Calculated properties

Compound  Symmetry  Method  Density [g/cm³]  Cohesive energy [eV/atom]  States at Fermi level [per eV per atom]
TiMn3Al2Ge2  P-4m2  r2SCAN  5.91  3.92  0.511